Computed values

orthorhombic SrAg2Al10 (Fmmm, #69) by r2SCAN meta-GGA → formation energy -0.08 eV/atom
monoclinic Rb3HoTm2S6 (C2/m, #12) by HSE06 hybrid DFT (remark: 4f levels left out) → computed minimum direct energy gap 3.68 eV
triclinic C12H14N4O6Zn (P-1, #2) by HSE06 hybrid DFT → computed E_gap 3.98 eV
Pu2Tc2Ge2C (C2/m) by r2SCAN meta-GGA → orbital-resolved DOS at EF for Pu 6d (eV⁻¹ per Pu atom) 0.36, orbital-resolved DOS at EF for Pu 5f (eV⁻¹ per Pu atom) 1.38, orbital-resolved DOS at EF for Tc 4d (eV⁻¹ per Tc atom) 0.73, orbital-resolved DOS at EF for Ge 4s (eV⁻¹ per Ge atom) 0.015, orbital-resolved DOS at EF for Ge 4p (eV⁻¹ per Ge atom) 0.14, orbital-resolved DOS at EF for C 2p (eV⁻¹ per C atom) 0.084
cubic ZrAg2Zn (F-43m, #216) by r2SCAN meta-GGA → CIELAB lightness L* 75, CIE a* -6, b* 1, chroma (C*ab) 6
CoRu4Al5 (P4/mmm) by r2SCAN meta-GGA → computed E_gap 0.00 eV
HfTiMoCo (P4mm) by r2SCAN meta-GGA → cell volume per atom 15.8 A^3/atom
tetragonal YAg8 (I4/mmm, #139) by r2SCAN meta-GGA → plasma frequency 4.81 eV, square root of the mean-square Fermi velocity 7.21 ×10⁵ m/s, ρ·λ 16.3 ×10⁻¹⁶ Ω m², ωp,min 4.43 eV, ωp,max 5.51 eV, ρλ product along the best axis 12.8 ×10⁻¹⁶ Ω m²